Computed values

According to DFT-HSE06, Ga₂Ca₃N₄ [C2/c] has a ΔHf of -0.76 eV per atom. At the r2SCAN+rVV10 level, (NH₄)₂C₄O₆N₈·2H₂O [P1̄] shows a bulk modulus B0 of 22 GPa.